Relaxed structures from a DFT study of Hf on Ga's site in Ga3AlP4 (P-43m)

They can include metastable forms and reference structures, such as a clean host or a free molecule. Learned potentials proposed many of the starting structures, and made any amorphous part.

A periodic cell (Al6Ga17HfP24, charge -2, net moment 1 μB), relaxed in HSE06:
48
Lattice="-5.4595 -5.4595 5.4595 -5.4595 5.4595 5.4595 -5.4595 0 -10.9189" pbc="T T T"
P -9.567 -1.387 -6.798
P -6.9 1.302 -6.731
Ga -8.141 -2.747 -5.487
Al -5.458 -0.023 -5.441
Ga -8.234 2.724 -5.433
P -9.498 -4.125 -4.166
P -6.804 -1.392 -4.082
P -9.57 1.35 -4.072
P -12.272 4.099 -4.09
Hf -10.935 -2.706 -2.705
Ga -5.453 -2.733 -2.7
Ga -8.153 0.011 -2.728
Ga -2.729 -0.01 -2.729
Ga -10.915 2.719 -2.73
P -12.259 1.346 -1.389
P -6.796 1.388 -1.367
P -9.557 4.101 -1.373
P -4.095 -1.353 -1.349
P -9.456 -1.304 -1.27
Ga -8.134 -2.737 0.035
Al -10.901 0.018 0.01
Al -5.455 0.008 0.004
Ga -8.193 2.74 -0.013
P -12.266 -1.382 1.339
P -9.537 -4.106 1.357
P -6.799 -1.343 1.395
P -9.553 1.387 1.378
P -4.09 1.35 1.362
P -6.824 4.105 1.354
Ga -10.903 -2.725 2.7
Ga -13.632 -0.018 2.699
Ga -8.188 0.013 2.73
Ga -2.748 -0.032 2.75
Ga -5.46 2.729 2.702
Ga -5.471 -2.725 2.756
P -6.833 -4.108 4.098
P -9.578 -1.345 4.067
P -12.281 1.345 4.098
P -6.819 1.386 4.083
P -4.108 4.077 4.082
Ga -8.232 -2.737 5.414
Al -5.465 0.016 5.447
Al -5.451 5.448 5.447
Al -10.921 0.006 5.458
Ga -8.18 2.742 5.468
P -6.908 -1.31 6.725
P -9.577 1.389 6.826
Ga -8.215 0.013 8.176

A periodic cell (Al6Ga17HfP24, charge +1), relaxed in DD-RSH-CAM with forces of up to 0.13 eV/Å left:
48
Lattice="-5.4595 -5.4595 5.4595 -5.4595 5.4595 5.4595 -5.4595 0 -10.9189" pbc="T T T"
P -6.89 1.275 -6.749
Ga -8.149 -2.707 -5.49
Al -5.428 -0.032 -5.426
Ga -8.228 2.752 -5.427
P -9.491 -4.178 -4.164
P -6.809 -1.375 -4.082
P -9.564 1.36 -4.088
P -4.088 1.357 -4.09
Ga -8.136 0.044 -2.751
Hf -10.921 -2.712 -2.724
Ga -2.727 -0.016 -2.73
Ga -10.917 2.738 -2.729
P -4.095 -1.359 -1.353
P -12.27 1.362 -1.369
P -6.799 1.377 -1.356
P -9.551 4.087 -1.357
P -9.471 -1.277 -1.275
Ga -8.141 -2.757 0.045
Al -10.927 0.043 0.04
Al -5.456 -0.004 -0.003
Ga -8.182 2.725 0.004
P -12.264 -1.374 1.356
P -6.807 -1.351 1.375
P -9.548 1.378 1.38
P -4.105 1.358 1.358
P -6.82 4.1 1.353
Ga -10.905 -2.731 2.726
Ga -5.467 -2.732 2.732
Ga -8.186 0.001 2.729
Ga -2.767 -0.043 2.698
Ga -10.905 2.731 2.75
Ga -5.468 2.732 2.71
Ga -13.608 -0.041 2.76
P -6.826 -4.103 4.089
P -4.111 -1.375 4.105
P -9.566 -1.349 4.084
P -12.268 1.358 4.102
P -6.823 1.377 4.079
P -4.106 4.087 4.083
Ga -8.232 -2.758 5.412
Al -5.447 0.042 5.42
Al -5.488 5.428 5.427
Al -10.918 -0.004 5.463
Ga -8.19 2.725 5.452
P -6.901 -1.28 6.735
P -9.573 1.377 6.814
P -6.823 4.085 6.817
Ga -8.236 0.044 8.209

A periodic cell (Al6Ga17HfP24, charge -1, net moment 2 μB), relaxed in DD-RSH-CAM:
48
Lattice="-5.4595 -5.4595 5.4595 -5.4595 5.4595 5.4595 -5.4595 0 -10.9189" pbc="T T T"
P -6.818 -1.356 -9.549
P -9.577 -1.393 -6.797
P -6.895 1.296 -6.746
Ga -8.146 -2.739 -5.479
Al -10.908 5.443 -5.467
Al -5.464 -0.024 -5.445
Ga -8.227 2.728 -5.44
P -9.493 -4.142 -4.158
P -6.804 -1.383 -4.079
P -4.082 1.349 -4.107
P -9.569 1.355 -4.077
Hf -10.932 -2.707 -2.715
Ga -5.454 -2.731 -2.699
Ga -8.153 0.017 -2.729
Ga -2.728 -0.007 -2.729
Ga -10.914 2.732 -2.73
P -12.26 1.354 -1.386
P -6.795 1.386 -1.365
P -9.552 4.106 -1.37
P -4.092 -1.356 -1.345
P -9.467 -1.296 -1.282
Ga -8.145 -2.735 0.028
Al -10.907 0.017 0.006
Al -5.456 0.008 0.002
Ga -8.194 2.733 -0.009
P -12.256 -1.388 1.34
P -6.822 4.102 1.348
P -6.806 -1.345 1.384
P -4.093 1.349 1.358
P -9.563 1.382 1.375
Ga -10.897 -2.732 2.709
Ga -5.478 -2.73 2.748
Ga -13.62 -0.028 2.703
Ga -8.187 0.019 2.729
Ga -5.458 2.729 2.7
Ga -2.757 -0.036 2.751
P -6.83 -4.111 4.105
P -9.571 -1.346 4.073
P -12.277 1.346 4.101
P -6.81 1.382 4.085
P -4.111 4.082 4.08
Ga -8.226 -2.733 5.422
Al -10.918 0.007 5.46
Al -5.462 0.017 5.45
Ga -8.179 2.733 5.468
P -6.905 -1.296 6.736
P -9.579 1.387 6.825
Ga -8.217 0.019 8.184

A periodic cell (Al6Ga17HfP24, net moment 1 μB), relaxed in DD-RSH-CAM with forces of up to 0.12 eV/Å left:
48
Lattice="-5.4595 -5.4595 5.4595 -5.4595 5.4595 5.4595 -5.4595 0 -10.9189" pbc="T T T"
P -6.892 1.277 -6.767
Ga -8.162 -2.729 -5.474
Al -5.447 -0.022 -5.443
Ga -8.212 2.731 -5.444
P -9.486 -4.178 -4.145
P -6.803 -1.379 -4.086
P -4.078 1.35 -4.108
P -9.565 1.365 -4.089
Hf -10.923 -2.712 -2.721
Ga -8.128 0.047 -2.742
Ga -2.728 -0.011 -2.729
Ga -10.918 2.733 -2.729
P -12.27 1.364 -1.37
P -6.78 1.391 -1.363
P -9.553 4.093 -1.361
P -4.095 -1.356 -1.347
P -9.455 -1.273 -1.306
Ga -8.15 -2.739 0.018
Al -10.911 0.024 0.01
Al -5.455 0.005 0.004
Ga -8.184 2.728 -0.006
P -12.242 -1.389 1.343
P -6.819 4.103 1.35
P -6.815 -1.348 1.373
P -4.096 1.35 1.368
P -9.555 1.378 1.37
Ga -10.883 -2.731 2.713
Ga -5.492 -2.73 2.748
Ga -13.606 -0.052 2.722
Ga -2.768 -0.054 2.74
Ga -8.187 0.011 2.73
Ga -5.465 2.73 2.709
Ga -10.907 2.73 2.75
P -6.836 -4.111 4.109
P -4.133 -1.391 4.121
P -9.559 -1.348 4.086
P -12.274 1.351 4.093
P -6.817 1.379 4.087
P -4.111 4.082 4.087
Ga -8.222 -2.738 5.439
Al -5.464 0.024 5.45
Al -5.468 5.437 5.446
Al -10.919 0.005 5.457
Ga -8.189 2.727 5.464
P -6.917 -1.275 6.765
P -9.594 1.393 6.823
P -6.822 4.092 6.822
Ga -8.245 0.046 8.198

A periodic cell (Al6Ga17HfP24, charge -3), relaxed in DD-RSH-CAM:
48
Lattice="-5.4595 -5.4595 5.4595 -5.4595 5.4595 5.4595 -5.4595 0 -10.9189" pbc="T T T"
P -6.815 -1.353 -9.55
P -9.579 -1.395 -6.788
P -6.936 1.307 -6.721
Ga -8.122 -2.732 -5.499
Al -5.445 -0.01 -5.464
Al -10.911 -5.44 -5.436
Al -10.919 -0.016 -5.439
Ga -8.251 2.756 -5.427
P -9.493 -4.065 -4.146
P -6.783 -1.383 -4.104
P -9.575 1.347 -4.071
Ga -8.142 0.005 -2.751
Hf -10.961 -2.714 -2.664
Ga -2.729 -0.008 -2.728
Ga -10.913 2.727 -2.73
P -12.249 1.332 -1.4
P -6.793 1.388 -1.37
P -9.549 4.11 -1.378
P -4.097 -1.351 -1.346
P -9.423 -1.328 -1.29
Ga -8.109 -2.759 0.04
Al -10.897 -0.015 -0.03
Al -5.455 0.017 0
Ga -8.189 2.738 -0.017
P -12.253 -1.38 1.328
P -9.537 -4.106 1.352
P -6.796 -1.33 1.391
P -9.561 1.369 1.351
P -4.106 1.351 1.368
P -6.822 4.105 1.355
Ga -10.895 -2.724 2.706
Ga -5.477 -2.727 2.746
Ga -13.63 -0.013 2.686
Ga -8.187 0.031 2.729
Ga -2.763 -0.045 2.744
Ga -10.899 2.723 2.746
Ga -5.47 2.726 2.719
P -6.831 -4.11 4.101
P -9.583 -1.33 4.071
P -12.267 1.341 4.088
P -6.812 1.367 4.11
P -4.133 4.099 4.105
Ga -8.251 -2.756 5.402
Al -10.925 0.013 5.461
Ga -8.183 2.739 5.47
P -6.922 -1.343 6.739
P -9.582 1.387 6.825
Ga -8.218 0.003 8.183

A periodic cell (Al6Ga17HfP24, charge -2, net moment 1 μB), relaxed in DD-RSH-CAM:
48
Lattice="-5.4595 -5.4595 5.4595 -5.4595 5.4595 5.4595 -5.4595 0 -10.9189" pbc="T T T"
P -6.809 -1.356 -9.552
Ga -8.204 -0.03 -8.169
P -9.569 -1.383 -6.797
P -6.894 1.301 -6.725
Ga -8.142 -2.745 -5.491
Al -5.456 -0.025 -5.438
Ga -8.234 2.727 -5.431
P -9.507 -4.12 -4.169
P -6.803 -1.392 -4.085
P -9.574 1.347 -4.075
P -4.081 1.353 -4.103
Hf -10.937 -2.707 -2.7
Ga -5.453 -2.734 -2.699
Ga -8.156 0.007 -2.731
Ga -2.729 -0.01 -2.729
Ga -10.915 2.721 -2.73
P -12.255 1.342 -1.387
P -6.796 1.382 -1.365
P -9.559 4.106 -1.371
P -4.097 -1.352 -1.345
P -9.464 -1.303 -1.267
Ga -8.136 -2.74 0.033
Al -10.902 0.02 0.012
Al -5.454 0.008 0.004
Ga -8.193 2.739 -0.016
P -12.264 -1.377 1.338
P -6.798 -1.342 1.39
P -4.091 1.348 1.361
P -9.555 1.387 1.376
P -6.822 4.106 1.35
Ga -10.904 -2.725 2.702
Ga -13.638 -0.014 2.696
Ga -8.188 0.013 2.73
Ga -5.46 2.73 2.701
Ga -5.469 -2.725 2.754
P -6.829 -4.11 4.099
P -9.58 -1.343 4.073
P -12.28 1.341 4.099
P -6.817 1.386 4.085
P -4.109 4.079 4.085
Ga -8.23 -2.739 5.415
Al -5.464 0.017 5.444
Al -5.451 5.447 5.445
Al -10.922 0.006 5.459
Ga -8.18 2.742 5.47
P -6.898 -1.311 6.722
P -9.577 1.384 6.824
Ga -8.211 0.008 8.177
